First-principles data

We ran GGA-PBE on Cu2Cs6SO (P-3m1) and found that its calculated band gap E_g is 1.76 eV.

When the (11-20) surface of CuLiClBr (P3m1) (9.7 Å film) is calculated with GGA-PBE (remark: doubtful: it includes the strain energy of another functional's geometry), the E_surf is 0.05 J/m2.

When Ga2AlIn3P3As3 (Cm) is calculated with GGA-PBEsol, the minimum nearest-neighbour distance is 2.438 Å.

We ran PET-OMat-S (machine-learned potential) on substitutional Pb on the Al site (Pb_Al) in Al2YLaO6 (R32) (1 in 8) and found that its substitutional energy is 8.38 eV.

When substitutional P on the C site (P_C) in Mo3TiCN3 (P3m1) (1 in 4) is calculated with GGA-PBE (remark: doubtful: it includes the strain energy of another functional's geometry), the substitutional energy is 0.99 eV.

We ran rVV10 on a free-standing 2D crystal of CuSnO2 (Cm) (1 layer) and found that its cleavage energy is 0.49 J/m2.

We ran DFT-LDA on Sn3PbSe4 (Pm-3m) and found that its mixing energy relative to PbSe and SnSe in the Fm-3m structure is 2.889 meV atom⁻¹.

We ran SevenNet-0+D3(BJ) (machine-learned potential) on Ge3Si3N8 (Cc) and found that its Voigt–Reuss–Hill shear modulus is 97.75 GPa and its isotropic Young's modulus in the Voigt–Reuss–Hill (VRH) scheme is 249.8 GPa.

When the (010) surface of CoZr2P (P21/m) (3.6 Å film) is calculated with RPBE (remark: doubtful: it includes the strain energy of another functional's geometry), the E_surf is 1.89 J/m2.

When the (101) surface of theta-Al2Cu (I4/mcm) (9.4 Å film) is calculated with GGA-PBEsol, the work function is 4.59 eV.

When the (11-20) surface of ScKO2 (R-3m) (6.4 Å film) is calculated with HSE, the E_vac − E_CBM is 1.05 eV.

When a neutral Hf vacancy (V_Hf) in hafnium zirconate (I41/a) (24-atom cell) is calculated with GGA-PBE, the total spin magnetic moment of the cell is 3.996 μB and the max. atomic spin moment m_s is 0.515 μB.

When the (110) surface of B2 caesium iodide (9.9 Å film) is calculated with r²SCAN (remark: doubtful: it includes the strain energy of another functional's geometry), the E_surf is 0.14 J/m2.

When a free-standing 2D crystal of SnPbBr4 (C2/m) (1 layer) is calculated with rev-vdW-DF2, the E_f is -1.01 eV/atom.

When the (010) surface of Ni3PdSi4 (P21/m) (8.5 Å film) is calculated with PET-OMat-S (machine-learned potential), the E_surf is 1.52 J/m2.

When a neutral Hf vacancy (V_Hf) (next to 4 S, 1 Se and 4 Si) in ZrHf3Si4Se2S2 (Cm) (48-atom cell, from the pure elements) is calculated with GGA-PBE (remark: doubtful: it includes the strain energy of another functional's geometry), the energy of formation is 4.68 eV.

We ran PBE+D3(BJ) on a neutral Te antisite on the Se site (Te_Se) (site 2 of 2) in Cd3SSeTe (P3m1) (36-atom cell, from the pure elements) (remark: doubtful: it includes the strain energy of another functional's geometry) and found that its energy of formation is 0.33 eV.

We ran GGA-PBEsol on the (11-20) surface of Sr2PH (P3m1) (8.8 Å film) and found that its distance between the top and bottom atomic planes of the slab is 6.683 Å and its minimum nearest-neighbour distance is 2.434 Å.

We ran GGA-PBE on the (110) surface of MoWTa (Fmm2) (6.6 Å film) and found that its mean nearest-neighbour (NN) spacing is 2.644 Å, its distance between the top and bottom atomic planes of the slab is 5.075 Å and its minimum nearest-neighbour distance is 2.603 Å.

We ran PET-OMAD-S (machine-learned potential) on PtPdS2 (Pmm2) and found that its E_f is -0.44 eV/atom.

We ran MACE-MPA-0+D3(BJ) (machine-learned potential) on the (11-20) surface of In2GaP3 (P3m1) (8.1 Å film) and found that its E_surf is 0.77 J/m2.

We ran GGA-PBEsol on the (10-10) surface of MoVO2 (P-3m1) (7.1 Å film) (remark: doubtful: the cells may differ in a second way, such as a distortion that only some of them made, so their differences needn't come from the stated change) and found that its work function is 3.98 eV.

When ZrHf (R-3m) is calculated with PW91 (remark: doubtful: it includes the strain energy of another functional's geometry), the E_f is 0.07 eV/atom.

When ZrSn2S5Se (P3m1) is calculated with HSE06@PBE, the calculated maximum bandgap in the neighbourhood of the Fermi energy is 1.423 eV and the calculated electronic gap between occupied and empty levels is 1.423 eV.